Simulation summary

Ba2LaAg5O6 (space group #12) by PBEsol -> V/N 17 Å3/atom
Cd2TiGeO6 (space group #146), (0001) biaxial strain, ε = -2% by SevenNet-0 (machine-learned potential) -> energy difference ΔE with respect to the unstrained lattice 9.461 meV/atom, direction-averaged in-plane stress σip (positive for tension) -6.318 GPa